LiZnC12 in P6/mmm / r²SCAN / volume 11.9 Å³ per atom
rhombohedral Cu3ScSe3 in R-3, No. 148, at 5 GPa / PET-OMat-S+D3(BJ) (machine-learned potential) / volume 16.7 Å³ per atom
tetragonal SnSi3 in P-4m2, No. 115 / GFN1-xTB (tight binding) / volume 24.1 Å³ per atom
rhombohedral AlHgO2 in R-3m, No. 166, at 4 GPa / PET-MAD-S 1.6 (machine-learned potential) / volume 11.2 Å³ per atom